{"formula": "orthorhombic calcium aluminum tin nitride CaAlSnN3", "sg": "No. 26", "case": "start: r²SCAN", "xc": "G0W0@r2SCAN", "least direct gap by G0W0 from r2SCAN [eV]": 2.96, "excess of the least direct gap over the band gap by G0W0 from r2SCAN [eV]": 0.00}